Relaxed structures from a DFT study of an ordered monolayer of the thiol C11H24S (R-SH → RS* + ½ H2, R = undecyl) on bare Ni(111)

They can include metastable forms, forms that only their symmetry keeps from distorting, and reference structures, such as a clean host or a free molecule. Many lattices were held, and may come from another functional. Learned potentials proposed many of the starting structures, and made any amorphous part.

A slab (22 C, 46 H, 28 Ni and 2 S atoms, net moment 17.2 μB), relaxed in rev-vdW-DF2 with the first 14 atoms held:
98
Lattice="-8.576 -2.122 0 0 -4.244 0 0 0 42" pbc="T T F"
Ni -6.126 -4.951 1
Ni -3.675 -4.951 1
Ni -7.351 -2.829 1
Ni -4.901 -2.829 1
Ni -2.45 -2.829 1
Ni 0 -2.829 1
Ni -1.225 -0.707 1
Ni -7.351 -5.659 3.001
Ni -6.126 -3.537 3.001
Ni -3.675 -3.537 3.001
Ni -1.225 -3.537 3.001
Ni -4.901 -1.415 3.001
Ni -2.45 -1.415 3.001
Ni 0 -1.415 3.001
Ni -7.35 -4.257 5.03
Ni -2.454 -4.262 5.042
Ni -4.902 -4.239 5.039
Ni -0.011 -4.245 5.028
Ni -6.124 -2.122 5.023
Ni -3.677 -2.129 5.016
Ni -1.224 -2.125 5.009
Ni -2.459 -2.866 7.001
Ni -7.362 -2.823 6.974
Ni -8.57 -4.976 7.077
Ni -3.686 -4.969 7.066
Ni -6.159 -4.908 7.078
Ni -4.879 -2.849 7.087
Ni -1.24 -0.723 7.104
S -0.944 -2.036 8.837
S -5.054 -1.416 8.8
H -3.375 -4.036 9.602
H -7.634 -2.797 9.623
C -3.944 -4.845 10.09
C -8.276 -3.558 10.1
H -7.653 -4.437 10.34
H -3.237 -1.401 10.366
H -1.032 -4.261 11.025
H -5.389 -3.506 10.972
C -4.74 -4.343 11.289
C -0.433 -0.899 11.322
H -5.407 -5.145 11.658
H -1.154 -1.662 11.679
H -3.134 -3.099 12.057
H -7.363 -1.868 12.135
C -3.814 -3.89 12.43
C -8.068 -2.653 12.473
H -3.162 -4.735 12.724
H -7.449 -3.53 12.738
H -5.196 -2.52 13.389
H -0.858 -3.409 13.453
C -0.237 -4.287 13.717
C -4.555 -3.377 13.669
H -5.244 -4.166 14.033
H -0.947 -0.829 14.046
H -2.939 -2.167 14.456
H -7.178 -5.267 14.554
C -3.623 -2.964 14.813
C -7.892 -6.049 14.883
H -2.975 -3.819 15.084
H -7.276 -2.686 15.15
H -5.003 -1.614 15.798
H -0.677 -2.556 15.86
C -0.06 -3.436 16.125
C -4.357 -2.472 16.063
H -5.041 -3.269 16.419
H -0.772 -4.218 16.456
H -2.744 -1.266 16.86
H -6.996 -4.419 16.956
C -3.425 -2.068 17.209
C -7.711 -5.198 17.288
H -2.776 -2.924 17.475
H -7.098 -1.835 17.556
H -4.811 -4.972 18.198
H -0.493 -1.699 18.262
C -8.452 -4.701 18.53
C -4.165 -1.588 18.459
H -4.851 -2.388 18.805
H -0.588 -3.359 18.866
H -2.552 -4.636 19.269
H -6.818 -3.549 19.356
C -3.241 -1.19 19.612
C -7.526 -4.334 19.69
H -2.599 -2.049 19.883
H -6.904 -5.21 19.955
H -4.646 -4.103 20.571
H -0.338 -0.866 20.652
C -3.993 -4.948 20.852
C -8.27 -3.842 20.932
H -4.669 -1.508 21.202
H -0.38 -2.516 21.28
H -2.403 -3.708 21.688
H -6.665 -2.622 21.765
C -3.078 -4.523 22
C -7.347 -3.43 22.078
H -2.45 -1.116 22.346
H -6.726 -4.276 22.417
H -3.659 -4.16 22.864
H -7.919 -3.064 22.946

A slab (22 C, 46 H, 28 Ni and 2 S atoms, net moment 17.1 μB), relaxed in rev-vdW-DF2 with the first 14 atoms held:
98
Lattice="-8.576 -2.122 0 0 -4.244 0 0 0 42" pbc="T T F"
Ni -6.126 -4.951 1
Ni -3.675 -4.951 1
Ni -7.351 -2.829 1
Ni -4.901 -2.829 1
Ni -2.45 -2.829 1
Ni 0 -2.829 1
Ni -1.225 -0.707 1
Ni -7.351 -5.659 3.001
Ni -6.126 -3.537 3.001
Ni -3.675 -3.537 3.001
Ni -1.225 -3.537 3.001
Ni -4.901 -1.415 3.001
Ni -2.45 -1.415 3.001
Ni 0 -1.415 3.001
Ni -2.458 -4.253 5.05
Ni -7.354 -4.248 5
Ni -4.893 -4.242 5.01
Ni -6.124 -2.113 5.008
Ni -1.233 -2.117 5.035
Ni -0.007 -0.001 5.001
Ni -3.673 -2.133 5.055
Ni -8.52 -4.944 7.018
Ni -6.145 -4.938 7.027
Ni -7.357 -2.83 6.972
Ni -3.686 -4.991 7.098
Ni -4.933 -2.824 7.054
Ni -2.478 -2.83 7.089
Ni -1.207 -0.713 7.064
S -1.23 -3.522 8.73
S -4.978 -4.368 8.788
H -6.398 -1.978 9.574
H -2.397 -1.114 9.79
C -5.944 -5.356 10.079
C -1.874 -4.479 10.193
H -6.749 -4.677 10.408
H -2.619 -3.804 10.65
H -0.084 -1.319 10.701
H -4.242 -2.196 10.806
C -5.018 -1.521 11.213
C -0.789 -0.616 11.184
H -0.206 -3.968 11.48
H -4.491 -4.874 11.602
H -6.259 -3.121 12
H -1.983 -2.164 12.114
C -5.742 -2.216 12.37
C -1.425 -1.259 12.421
H -6.537 -5.796 12.761
H -2.187 -0.566 12.832
H -8.255 -4.442 13.139
H -3.999 -3.26 13.12
C -4.792 -2.591 13.51
C -0.444 -1.622 13.532
H -8.47 -2.838 13.851
H -4.267 -1.681 13.86
H -5.998 -4.179 14.357
H -1.678 -3.162 14.417
C -5.479 -3.264 14.698
C -1.139 -2.251 14.739
H -6.273 -2.595 15.085
H -1.921 -1.556 15.107
H -7.986 -5.41 15.524
H -3.73 -4.291 15.458
C -4.521 -3.614 15.838
C -0.196 -2.597 15.889
H -8.239 -3.806 16.216
H -3.996 -2.697 16.17
H -5.729 -5.187 16.709
H -1.435 -4.143 16.76
C -5.211 -4.265 17.037
C -0.906 -3.227 17.086
H -6.008 -3.589 17.406
H -1.694 -2.537 17.447
H -3.471 -1.038 17.825
H -7.753 -2.134 17.881
C -8.541 -5.687 18.242
C -4.261 -4.594 18.187
H -3.735 -3.673 18.503
H -8.011 -4.77 18.563
H -5.485 -1.896 19.085
H -1.201 -0.863 19.125
C -4.959 -5.217 19.396
C -0.67 -4.19 19.444
H -5.748 -4.528 19.755
H -1.457 -3.499 19.805
H -7.524 -3.102 20.234
H -3.231 -1.996 20.192
C -4.009 -1.294 20.55
C -8.301 -2.402 20.598
H -3.47 -4.618 20.843
H -7.761 -5.731 20.902
H -5.239 -2.82 21.514
H -0.969 -1.809 21.539
C -4.711 -1.886 21.771
C -0.433 -0.884 21.81
H -5.459 -5.429 22.177
H -1.175 -4.426 22.226
H -8.296 -3.253 22.612
H -3.996 -2.115 22.577

A slab (22 C, 46 H, 28 Ni and 2 S atoms, net moment 17.2 μB), relaxed in rev-vdW-DF2 with the first 14 atoms held:
98
Lattice="-8.576 -2.122 0 0 -4.244 0 0 0 42" pbc="T T F"
Ni -6.126 -4.951 1
Ni -3.675 -4.951 1
Ni -7.351 -2.829 1
Ni -4.901 -2.829 1
Ni -2.45 -2.829 1
Ni 0 -2.829 1
Ni -1.225 -0.707 1
Ni -7.351 -5.659 3.001
Ni -6.126 -3.537 3.001
Ni -3.675 -3.537 3.001
Ni -1.225 -3.537 3.001
Ni -4.901 -1.415 3.001
Ni -2.45 -1.415 3.001
Ni 0 -1.415 3.001
Ni -7.344 -4.261 5.034
Ni -4.904 -4.237 5.035
Ni -2.453 -4.235 5.013
Ni -6.118 -2.122 5.016
Ni -3.672 -2.126 5.024
Ni -1.22 -2.12 5.012
Ni -0.004 -0.009 5.019
Ni -3.673 -4.925 6.983
Ni -7.342 -2.847 6.971
Ni -8.551 -4.983 7.057
Ni -6.147 -4.965 7.1
Ni -4.89 -2.842 7.097
Ni -2.446 -2.815 7.064
Ni -1.244 -0.682 7.054
S -1.093 -2.075 8.745
S -5.299 -1.649 8.873
H -6.938 -3.352 9.573
H -2.466 -3.799 9.817
C -2.151 -2.783 10.11
C -6.464 -2.494 10.077
H -3.042 -2.136 10.157
H -7.241 -5.993 10.315
H -4.9 -3.657 10.988
H -0.483 -3.452 11.295
C -5.66 -2.917 11.303
C -1.345 -2.766 11.397
H -0.924 -1.756 11.559
H -5.103 -2.04 11.688
H -7.039 -4.408 12.077
H -2.662 -4.157 12.411
C -6.506 -3.509 12.438
C -2.178 -3.18 12.609
H -7.291 -2.785 12.731
H -3.001 -2.456 12.759
H -4.874 -4.59 13.361
H -0.51 -3.995 13.703
C -5.658 -3.868 13.663
C -1.336 -3.277 13.877
H -5.115 -2.964 14.003
H -0.851 -2.301 14.075
H -6.972 -5.366 14.519
C -6.442 -4.45 14.842
H -2.656 -4.665 14.872
H -7.231 -3.735 15.147
C -2.125 -3.721 15.103
H -2.914 -2.977 15.329
H -4.768 -1.245 15.737
C -5.556 -4.774 16.048
H -0.435 -0.399 16.075
C -1.243 -3.928 16.331
H -5.02 -3.858 16.362
H -0.735 -2.979 16.587
H -6.834 -2.035 16.944
C -6.307 -5.354 17.248
H -2.532 -1.139 17.271
C -2 -4.452 17.547
H -7.099 -4.644 17.562
H -2.789 -3.727 17.832
H -4.606 -2.121 18.122
C -5.397 -1.412 18.44
H -0.298 -1.187 18.446
H -4.866 -4.731 18.737
C -1.096 -0.479 18.747
H -0.577 -3.789 19.037
H -6.657 -2.914 19.364
C -6.125 -1.988 19.655
H -2.375 -1.968 19.65
H -6.911 -5.523 19.981
C -1.843 -1.045 19.952
H -2.632 -4.575 20.261
H -4.413 -2.999 20.495
C -5.191 -2.286 20.829
H -0.161 -2.071 20.835
H -4.652 -1.362 21.106
C -0.94 -1.349 21.147
H -0.4 -0.43 21.439
H -6.428 -3.789 21.82
C -5.903 -2.848 22.057
H -2.232 -2.834 22.091
H -6.655 -2.138 22.441
C -1.701 -1.904 22.351
H -2.455 -1.183 22.71
H -5.193 -3.056 22.874
H -1.025 -2.126 23.192

A slab (11 C, 23 H, 16 Ni and 1 S atoms, net moment 10.1 μB), relaxed in rev-vdW-DF2 with the first 8 atoms held:
51
Lattice="-2.4503 4.244 0 -4.9006 0 0 0 0 42" pbc="T T F"
Ni -4.901 1.415 1
Ni -2.45 1.415 1
Ni -6.126 3.537 1
Ni -3.675 3.537 1
Ni -3.675 0.707 3.001
Ni -1.225 0.707 3.001
Ni -4.901 2.829 3.001
Ni -2.45 2.829 3.001
Ni -2.446 0.002 5.007
Ni -0.004 0.005 5.021
Ni -6.124 2.123 5.001
Ni -3.681 2.125 5.048
Ni -2.449 1.422 7.018
Ni -6.11 3.533 6.978
Ni -4.873 1.427 7.091
Ni -3.657 3.499 7.094
S -1.045 0.592 8.782
H -3.767 0.027 9.747
C -4.774 0.152 10.177
H -2.668 2.278 10.277
H -4.777 1.047 10.823
C -2.79 3.161 10.929
H -3.872 3.245 11.149
H -5.832 2.974 12.037
C -2.02 2.971 12.241
H -2.151 0.814 12.332
H -7.105 3.838 12.904
C -2.387 1.683 12.976
H -3.484 1.652 13.132
H -5.487 1.589 14.177
C -1.682 1.532 14.325
H -4.206 3.616 14.408
C -2.028 0.233 15.049
H -1.941 2.393 14.971
H -3.126 0.171 15.18
H -0.251 0.152 16.287
C -1.35 0.089 16.412
H -3.863 2.173 16.493
H -1.628 0.948 17.052
C -4.156 3.032 17.127
H -5.257 2.965 17.229
H -2.416 2.94 18.418
C -3.518 2.883 18.509
H -3.598 0.726 18.577
H -3.813 3.739 19.145
C -3.903 1.581 19.208
H -5.005 1.524 19.278
C -3.295 1.438 20.602
H -2.192 1.471 20.562
H -3.585 0.487 21.077
H -3.624 2.258 21.262

A slab (11 C, 23 H, 16 Ni and 1 S atoms, net moment 9.8 μB), relaxed in rev-vdW-DF2 with the first 8 atoms held:
51
Lattice="-4.9006 0 0 0 -4.244 0 0 0 42" pbc="T T F"
Ni -2.45 -2.829 1
Ni 0 -2.829 1
Ni -3.675 -0.707 1
Ni -1.225 -0.707 1
Ni -3.675 -3.537 3.001
Ni -1.225 -3.537 3.001
Ni -2.45 -1.415 3.001
Ni 0 -1.415 3.001
Ni -2.45 -4.243 5.01
Ni -3.678 -2.133 5.048
Ni -1.227 -2.124 5.027
Ni -0.001 0 5.006
Ni -3.677 -0.695 6.989
Ni -1.219 -0.717 7.02
Ni -4.873 -2.811 7.088
Ni -2.485 -2.791 7.088
S -1.242 -3.4 8.734
H -0.496 -1.456 9.99
H -2.972 -1.355 10.154
C -1.071 -2.352 10.27
C -2.424 -2.004 10.865
H -0.47 -2.973 10.957
H -3.026 -2.926 10.978
H -1.67 -0.393 12.102
C -2.27 -1.314 12.223
H -4.18 -0.295 12.241
H -1.683 -1.968 12.898
C -3.596 -0.969 12.897
H -4.204 -1.887 13.005
H -2.801 -3.645 14.16
H -0.41 -3.529 14.345
C -3.41 -0.319 14.268
H -2.816 -0.998 14.911
C -4.718 -4.221 14.976
H -0.432 -0.892 15.077
H -3.889 -2.684 16.255
C -4.507 -3.598 16.355
H -1.496 -2.55 16.46
H -3.913 -0.05 16.98
C -0.905 -3.254 17.08
H -1.525 -4.166 17.171
H -0.068 -1.735 18.377
C -0.689 -2.648 18.466
H -2.568 -1.592 18.573
H -0.1 -3.352 19.086
C -1.989 -2.304 19.19
H -2.613 -3.213 19.267
H -1.152 -0.8 20.531
C -1.764 -1.716 20.582
H -2.716 -1.456 21.072
H -1.236 -2.431 21.233

A slab (11 C, 23 H, 16 Ni and 1 S atoms, net moment 10 μB), relaxed in rev-vdW-DF2 with the first 8 atoms held:
51
Lattice="-2.4503 4.244 0 -4.9006 0 0 0 0 42" pbc="T T F"
Ni -4.901 1.415 1
Ni -2.45 1.415 1
Ni -6.126 3.537 1
Ni -3.675 3.537 1
Ni -3.675 0.707 3.001
Ni -1.225 0.707 3.001
Ni -4.901 2.829 3.001
Ni -2.45 2.829 3.001
Ni -2.456 0.001 5.011
Ni -3.671 2.122 5.031
Ni -1.23 2.121 5.009
Ni -2.453 4.232 5.033
Ni -4.907 1.412 6.98
Ni -2.455 1.45 7.079
Ni -6.162 3.513 7.065
Ni -3.696 3.533 7.071
S -2.472 0.049 8.735
H -2.767 3.942 9.849
H -3.933 1.784 10.148
C -3.81 3.927 10.206
C -4.196 2.602 10.842
H -1.525 0.53 10.893
H -5.295 2.562 10.973
H -2.416 2.432 12.075
H -3.633 0.23 12.202
C -3.516 2.392 12.199
C -3.905 1.073 12.865
H -3.774 3.23 12.874
H -5.007 1.032 12.967
H -2.163 0.914 14.144
C -3.266 0.878 14.24
H -5.84 2.961 14.279
H -3.538 1.73 14.893
C -6.12 3.817 14.923
H -2.323 3.779 15.011
H -4.393 3.685 16.223
C -5.496 3.64 16.308
H -5.603 1.481 16.357
H -3.332 0.251 16.95
C -5.896 2.337 16.995
H -2.099 2.29 17.072
H -4.184 2.203 18.318
H -0.498 0.004 18.432
C -5.289 2.161 18.388
H -5.583 3.014 19.029
H -1.905 0.814 19.12
C -0.801 0.857 19.067
H -4.014 0.702 20.445
C -5.117 0.692 20.469
H -2.983 3.987 20.931
H -5.439 1.512 21.132

A slab (11 C, 23 H, 20 Ni and 1 S atoms, net moment 12.2 μB), relaxed in rev-vdW-DF2 with the first 10 atoms held:
55
Lattice="-6.1257 2.122 0 0 -4.244 0 0 0 42" pbc="T T F"
Ni -2.45 -2.829 1
Ni 0 -2.829 1
Ni -3.675 -0.707 1
Ni -1.225 -0.707 1
Ni -4.901 1.415 1
Ni -1.225 -3.537 3.001
Ni -4.901 -1.415 3.001
Ni -2.45 -1.415 3.001
Ni 0 -1.415 3.001
Ni -3.675 0.707 3.001
Ni -0.007 -4.24 5.015
Ni -3.67 -2.125 5.024
Ni -1.23 -2.116 5.044
Ni -4.913 -0.003 5.026
Ni -2.453 0.003 5.015
Ni -3.684 -0.711 7.007
Ni -4.902 1.411 7.006
Ni -2.521 -2.82 7.079
Ni -6.066 -0.698 7.08
Ni -1.231 -0.708 7.053
S -1.2 -3.504 8.698
H -5.261 0.812 9.704
H -1.572 -1.149 10.167
C -0.934 -0.254 10.257
H -4.974 -1.826 10.394
C -5.602 1.512 10.491
H -1.325 0.392 11.061
H -3.66 -0.29 11.46
C -5.42 0.895 11.882
H -3.312 -2.898 12.038
H -6.085 0.014 11.988
C -3.984 0.477 12.189
H -5.759 1.619 12.649
H -2.11 -1.333 13.27
C -3.822 -0.052 13.615
H -4.528 -0.892 13.774
H -1.695 0.313 13.767
C -2.407 -0.515 13.956
H -4.13 0.736 14.33
H -0.581 -2.313 15.078
C -2.258 -0.985 15.404
H -0.123 -0.665 15.523
H -2.985 -1.797 15.603
C -0.851 -1.471 15.746
H -2.536 -0.158 16.086
H -5.13 -1.093 16.85
C -0.685 -1.907 17.202
H -4.68 0.554 17.298
H -1.406 -2.717 17.428
C -5.395 -0.26 17.527
H -0.956 -1.066 17.87
C -5.219 -0.702 18.979
H -5.913 -1.52 19.231
H -4.195 -1.06 19.173
H -5.421 0.129 19.674

A slab (11 C, 23 H, 20 Ni and 1 S atoms, net moment 12.5 μB), relaxed in rev-vdW-DF2 with the first 10 atoms held:
55
Lattice="-6.1257 2.122 0 0 -4.244 0 0 0 42" pbc="T T F"
Ni -2.45 -2.829 1
Ni 0 -2.829 1
Ni -3.675 -0.707 1
Ni -1.225 -0.707 1
Ni -4.901 1.415 1
Ni -1.225 -3.537 3.001
Ni -4.901 -1.415 3.001
Ni -2.45 -1.415 3.001
Ni 0 -1.415 3.001
Ni -3.675 0.707 3.001
Ni -0.012 -4.236 5.025
Ni -3.679 -2.129 5.002
Ni -1.224 -2.111 5.043
Ni -4.921 -0.006 5.027
Ni -2.451 -0.004 5.016
Ni -2.481 -2.822 6.999
Ni -3.688 -0.715 6.988
Ni -4.889 1.396 6.996
Ni -6.11 -0.707 7.121
Ni -1.242 -0.712 7.099
S -0.616 -3.898 8.916
H -2.88 -2.926 8.987
C -2.039 -3.013 9.722
H -1.672 -1.994 9.913
H -4.657 0.484 10.435
H -2.492 -0.54 10.907
C -2.567 0.557 10.985
H -4.161 -2.214 11.123
C -4.031 0.936 11.231
H -1.943 -3.395 11.85
H -0.505 -1.763 12.095
C -4.535 0.5 12.604
H -4.399 -0.593 12.724
H -0.008 -0.173 12.677
C -5.996 0.863 12.85
H -3.909 0.965 13.391
H -2.462 -1.726 13.81
C -0.346 -1.617 14.256
H -0.22 -2.704 14.424
H -1.922 -0.138 14.357
C -1.794 -1.223 14.536
H -5.814 0.998 14.998
H -4.361 -1.693 15.575
C -2.234 -1.558 15.96
H -2.1 -2.642 16.141
H -3.82 -0.088 16.072
C -3.677 -1.168 16.271
H -1.56 -1.052 16.677
H -0.101 -3.735 17.336
C -4.083 -1.477 17.713
H -3.927 -2.555 17.909
H -5.694 -0.016 17.896
C -5.531 -1.099 18.021
H -3.402 -0.944 18.403
H -5.815 -1.366 19.051

A slab (11 C, 23 H, 20 Ni and 1 S atoms, net moment 12.3 μB), relaxed in rev-vdW-DF2 with the first 10 atoms held:
55
Lattice="-6.1257 2.122 0 0 -4.244 0 0 0 42" pbc="T T F"
Ni -2.45 -2.829 1
Ni 0 -2.829 1
Ni -3.675 -0.707 1
Ni -1.225 -0.707 1
Ni -4.901 1.415 1
Ni -1.225 -3.537 3.001
Ni -4.901 -1.415 3.001
Ni -2.45 -1.415 3.001
Ni 0 -1.415 3.001
Ni -3.675 0.707 3.001
Ni -3.669 -2.129 5.027
Ni -1.231 -2.121 5.035
Ni -4.913 -0.009 5.024
Ni -2.45 0.002 5.026
Ni -0.005 -0.002 5.011
Ni -3.701 -0.697 7.002
Ni -4.892 1.411 7
Ni -2.502 -2.782 7.094
Ni -6.102 -0.71 7.068
Ni -1.203 -0.733 7.058
S -1.261 -3.481 8.722
H -4.569 -0.41 9.707
H -0.688 -1.605 10.129
C -0.527 -2.688 10.249
H -5.037 -2.008 10.295
C -5.19 -0.924 10.466
H -1.157 -3.056 11.076
H -2.618 -0.429 11.425
H -3.148 -2.028 11.95
C -4.729 -0.56 11.88
C -3.277 -0.946 12.15
H -4.863 0.526 12.052
H -5.38 -1.064 12.621
H -0.714 -0.515 13.175
C -2.836 -0.638 13.58
H -1.264 -2.121 13.66
H -2.966 0.443 13.783
C -1.394 -1.042 13.875
H -3.511 -1.157 14.288
H -4.973 1.51 14.901
C -0.962 -0.758 15.313
H -5.506 -0.11 15.354
H -1.096 0.318 15.534
C -5.643 0.963 15.594
H -1.633 -1.294 16.011
H -3.106 -2.861 16.53
H -3.597 -0.23 17.038
C -5.196 1.22 17.032
H -5.348 -1.955 17.281
C -3.733 0.843 17.265
H -5.842 0.651 17.729
C -3.235 -3.104 18.678
H -2.179 -3.395 18.804
H -3.317 -2.03 18.911
H -3.825 0.592 19.431
